Computed values

isolated Cr atom on TiN(111) capped with a complete layer of O on the lattice sites of the next N layer; transition-state theory on RPBE with r²SCAN+rVV10's prefactor (remark: the same calculation in r2SCAN+rVV10 missed its lab check on barriers; an idealized termination; only a scale, as the barrier is under 3 kT); rate per path of hopping in the easiest direction (400 °C) 1.8e+11 s⁻¹